Calculated properties

r²SCAN+rVV10 run on a free-standing (100) film of 6 cation layers cut from polar orthorhombic (Pca21) HfO2, polar axis c, with 2 NH3 taken up on each face per 25 Å² cell (remark: not checked against measurements; it may have no barrier to the lower form; only metastable) finished: relative polar displacement (film center/bulk, along P_bulk) = 84 %, in-plane cation–anion polar displacement magnitude δ∥ at the film center = 0.243 Å